Calculated properties

Within r²SCAN+rVV10, the neutral Sc vacancy (V_Sc) in GaAgSc2 (#225) (32-atom supercell, elemental reference states) is found to have a defect formation energy of 2.29 eV.

the (10-10) Ga5PtSc3 surface (#189) (5.7 Å thick layer) was studied in GGA-PBEsol, where its work function φ equals 3.81 eV.

Within TM, the (010) surface of AlSb (aluminium antimonide) (#8) (9.6 Å thick layer) is found to have a work function φ of 4.29 eV. As measured, AlSb (zincblende, F-43m) has a work function of 4.86 eV.

Within GGA-PBEsol, an Au-on-Sn substitution (Au_Sn) in scrutinyite-type tin(IV) oxide (12.5% Au-doped) is found to have a net spin magnetic moment per cell of 0.981 μ_B and a largest local spin magnetic moment μ_spin of 0.358 μ_B.

Within GGA-PBEsol, C15 Pt2Ce is found to have a largest local spin magnetic moment μ_spin of 0.510 μ_B.

Within r²SCAN, a (110) thin film of In3PtY4 (with a thickness of about 10 Å, orientation given in the ordered crystal's own axes) is found to have a work function φ of 3.43 eV.

The (100) surface of YRh2As2 (P4/nmm) (6.2 Å film) was studied in HSE, where its DOS within ~0.2 eV of E_F equals 0.444 states/eV per atom.

Within LDA, Sn substituting for Ga (site 2 of 3) in Mg2CuGa8 (Cmmm) (1 in 24) is found to have a DOS within ~0.4 eV of E_F of 0.363 states/eV per atom.

MoZrHfGe2 (#65) was studied in PET-OMat-S (machine-learned potential), where its Voigt–Reuss–Hill shear modulus equals 93.15 GPa, its Hill Young's modulus E_H equals 231.7 GPa, its maximum zone-centre vibrational frequency of the computational cell equals 285.2 cm-1, its mixing energy relative to Hf2MoGe2 and Zr2MoGe2 in the P4/mbm structure equals 1.579 meV/atom, its Hill-averaged Poisson ratio equals 0.244 and its speed of sound (longitudinal, polycrystalline) equals 5.371 km/s.

Within HSE, a Fe-on-Nb substitution (Fe_Nb) in a sheet of NbTe2 (niobium(IV) telluride) (1 out of 12) (remark: doubtful: the cells may be in different spin or electronic states, so their differences needn't come from the stated change) is found to have a calculated largest energy gap near the Fermi level of 0.404 eV, a calculated E_LUMO − E_HOMO of 0.404 eV and a net spin magnetic moment per cell of 8.999 μ_B.

The (10-10) surface of CaZnIn (P-62m) (12.6 Å film) was studied in vdW-DF2, where its work function φ equals 3.43 eV.

PbSn2Cd3Na3K3S12 (#5) was studied in r²SCAN, where its photon energy at which the absorption coefficient reaches 10 μm⁻¹ equals 2.455 eV, its optical reflectivity at a wavelength of 589 nm equals 19.72 %, its index of refraction at 589 nm equals 2.594, its 589 nm extinction coefficient equals 0.088, its index of refraction at 193 nm equals 2.021 and its 193 nm extinction coefficient equals 1.484.

Within HSE, the (100) AlZn2SrSi surface (#107) (8.5 Å thick layer) is found to have a work function φ of 3.54 eV.

The neutral In vacancy (V_In) (site 6 of 6) in In3N2P (#156) (36-site supercell) was studied in r²SCAN, where its avg. 1NN radial relaxation around the defect (+ outward, − inward) equals 0.472 Å and its maximum host-atom displacement Δr_max equals 0.671 Å.

Within r²SCAN, the (100) surface of ZrIn2Ga (I4/mmm) (8.2 Å film) is found to have a work function φ of 4.27 eV.

Within HSE, the (0001) SnAgCl3 surface (#148) (12.0 Å thick layer) is found to have a surface energy per unit area of 0.01 J/m^2.

Within PET-OMat-S (machine-learned potential), a Ge-on-Al substitution (Ge_Al) in Al2PtHf6 (#189) (1 out of 6) is found to have a ΔE_sub of -0.73 eV.

Within r²SCAN, Rh2PtCdO6 (#65) is found to have an a of 7.155 Å, a b of 10.28 Å and a cell length c of 3.110 Å.

A (010) thin film of KCNS (about 13 Å thick, with selenium in place of the outermost sulfur) was studied in GGA-PBEsol, where its CBM depth below vacuum equals 1.95 eV.

The neutral Cr vacancy (V_Cr) in Cr4WTa (#216) (24-atom supercell, elemental reference states) was studied in r²SCAN+rVV10, where its defect formation energy equals 2.17 eV.

Within HSE06+D3, a sheet of ZnPS3 (R-3) (2 layers) is found to have a calculated band-gap energy of 3.37 eV. Experiment gives bulk ZnPS3 (C2/m) an optical gap of 3.4 eV.

the (110) Bi4CuAu5 surface (#79) (18.2 Å thick layer) was studied in LDA, where its DOS within ~0.2 eV of E_F equals 0.451 states/eV per atom.

Within HSE, a sheet of Mo3S5Te is found to have a calculated largest energy gap near the Fermi level of 2.124 eV and a calculated E_LUMO − E_HOMO of 2.124 eV.

Within MACE-MPA-0 (machine-learned potential), TiZrLu2O7 (#74) is found to have a ΔE_f of -3.54 eV atom⁻¹.

A Sb-on-Te substitution (Sb_Te) (site 3 of 8) in Hg7CdTe8 (#8) (1 out of 24) was studied in r²SCAN, where its ΔE_sub equals 0.94 eV.

Within r²SCAN, a Bi-on-Te substitution (Bi_Te) (site 2 of 4) in Cu6BaSeTe6 (#3) (1 out of 12) is found to have a calculated E_LUMO − E_HOMO of 0.000 eV.

The (11-20) surface of Li2Ba2PSb (P-6m2) (4.7 Å film) was studied in GGA-PBEsol, where its CBM depth below vacuum equals 1.95 eV.

Within r²SCAN, the (110) MnV2Ti2 surface (#139) (6.4 Å thick layer) (remark: doubtful) is found to have a magnetic moment per atom of 0.42 μB per atom.

An In-on-Co substitution (In_Co) in Heusler Co2MnSi (12.5% In-doped) was studied in GGA-PBEsol, where its a equals 5.694 Å, its avg. dopant–NN distance (8 neighbors) equals 2.579 Å and its lattice volume change on a per-atom basis equals 7.415 %.

the (101) Co2Sr3O4Cl2 surface (#139) (7.6 Å thick layer) was studied in r²SCAN (remark: doubtful), where its work function φ equals 3.73 eV.

A Zn-on-Ge substitution (Zn_Ge) in orthorhombic copper metagermanate (1 out of 8) was studied in PBEsol+DMFT (remark: not the ground state), where its largest paramagnetic-state d-shell local moment at long times equals 0.958 μ_B and its maximum instantaneous local moment of a d shell equals 0.996 μ_B.

A Ga-on-Al substitution (Ga_Al) (site 4 of 4) in Al7Ni4Pt3 (#123) (3.57% Ga-doped) was studied in GGA-PBEsol, where its DOS within ~0.4 eV of E_F equals 0.406 states/eV per atom.